First-principles data

amorphous SiO2 on amorphous InGaZnO4 (model 2), model's 7 Zn atoms bonded to five O in the amorphous InGaZnO4 in a stack by PBEsol on HSE06 geometries (remark: atoms' shifts narrowly missed their lab check; one small model of the interface) => ⟨ΔEB⟩ of Zn 2p (initial state, zero at the mean line inside the amorphous InGaZnO4) -0.18 eV, lowest initial-state shift ΔEB of the Zn 2p level relative to its mean in the interior of the amorphous InGaZnO4 -0.47 eV, maximum initial-state Zn 2p core-level shift relative to the mean line inside the amorphous InGaZnO4 0.07 eV